Simulation summary

## Co (Fm-3m), step along [010] on the (100) surface, unreconstructed, one layer high, from the vicinal (301) surface with terraces 5.2 Å wide
RPBE on rescaled PBEsol geometries results
remark: the same calculation in r2SCAN+rVV10 missed its lab check
E_step per period along the step: 355 meV
step energy per unit length: 99.8 meV/Å